With r²SCAN, we obtain for an O atom (bonded to 3 In and 1 Ga; 3.21 Å from the defect) at interstitial H (charge +1; as a hydroxyl; nearest metals In at 2.6 Å, In at 2.7 Å, In at 2.7 Å, Ga at 2.9 Å and In at 3.0 Å) in amorphous oxide with a metal composition of In:Ga:Zn = 10:1:1 (remark: such values missed their lab check; a learned potential made the glass) a ¹⁷O quadrupole coupling constant (C_Q) of -2.33 MHz and a quadrupolar asymmetry of 0.20.

Calculations on the reaction Hf(NMe2)4 → HfC8H24N4(H)* (in which the surface's O-H bond parts, with what it took from the surface in brackets; Hf(NMe2)4 = tetrakis(dimethylamido)hafnium) at a full inhibitor layer of ethanethiol (bound by EtSH + OH* → C2H5S* + H2O; 3.3 per nm²), less one molecule per cell, on amorphous HfO2 surface bearing 6.7 OH groups per nm² (supercell area 1.19 nm², p_gas = 10 Pa) with transition-state theory on optB88-vdW//r2SCAN+rVV10 (remark: not checked against measurements; one patch of a glass that a learned potential made; the product can fall back, so it assumes a further step that takes 1 s; with estimated vibrations) yield a common logarithm of the net per-site reaction rate in s⁻¹ at 150 °C, competition from other reactions ignored of 2.9, a common logarithm of the net per-site reaction rate in s⁻¹ at 250 °C, competition from other reactions ignored of -1.6 and a common logarithm of the net per-site reaction rate in s⁻¹ at 350 °C, competition from other reactions ignored of -4.7.

With rev-vdW-DF2, we obtain for pseudomorphic Os/Ni(111) (remark: the same calculation in r2SCAN+rVV10 missed its lab check on wetting; the program warned about an electronic state) a per-atom energy of added monolayer 2 with the unstrained bulk metal as zero of 1.12 eV and a per-atom energy of added monolayer 3 with the unstrained bulk metal as zero of 1.15 eV.

Calculations on OH(a) → H(a) + O(a) on the (111) face of rhodium precovered with oxygen at 7.9 atoms/nm² (slab area 1.01 × 10⁻¹⁴ cm² per cell) with harmonic transition-state theory on RPBE//rev-vdW-DF2 (remark: the layer rearranges into a higher form than its reference, and a lower one may exist; the search may have missed a lower arrangement of the layer) yield a log10 k_fwd (s⁻¹) at 200 °C of -1.6, a log10 k_fwd (s⁻¹) at 300 °C of 1.0, a log10 k_fwd (s⁻¹) at 400 °C of 2.8 and a log10(k_rev/s⁻¹) at 300 °C, per site at unit coverages of 4.9.

With HSE06 on r2SCAN geometries, we obtain for an O atom (bonded to 3 Ga; to 4 Ga without the defect; 2.60 Å from the defect) at an O vacancy (charge 0; the missing O was bonded to 3 Ga; nearest metals Ga at 1.7 Å, Ga at 1.9 Å, Ga at 3.1 Å, Ga at 3.2 Å and Ga at 3.7 Å) in amorphous form of Ga2O3 (remark: such values missed their lab check; a learned potential made the glass; includes a lasting rearrangement of the glass) a ¹⁷O quadrupole coupling constant (C_Q) of 6.65 MHz.

With r2SCAN-D4//ωB97X-D3(BJ), we obtain for gaseous MoO2(OH)2 (name: dihydroxodioxomolybdenum) (remark: not checked against measurements) a vertical ionization energy of 11.14 eV, an IP_ad of 10.66 eV, a vertical electron affinity (VEA) of 0.26 eV, an electron affinity E(optimized neutral) − E(optimized anion) of 1.29 eV and an anion vertical detachment energy of 2.23 eV.

With PBEsol on rescaled r2SCAN geometries (VASP), we obtain for interstitial hydrogen at an intrinsic stacking fault on the (111) plane of Al (#225) (referenced to its energetically preferred bulk position) (remark: not checked against measurements) a segregation energy at a site with 3 aluminum neighbours, 1.9 Å from the fault centre of -0.059 eV and a segregation energy at a site with 4 aluminum neighbours, 4.1 Å from the fault centre of -0.031 eV.

Calculations on the reaction Si(CH3)2(N(C(CH3)(NCH3))(CH3))* → Me-amd* + Si(CH3)2* on Cu(111) (Me-amd: N,N'-dimethylacetamidinate) with rev-vdW-DF2 yield a TS N···Si distance (bond cleavage) of 2.90 Å, a magnitude of the imaginary vibrational wavenumber at the saddle point, slab kept rigid of 95 cm-1, a net Bader charge of the adsorbate at the transition state of -0.21 e and a ZPE correction to the forward barrier of -0.06 eV.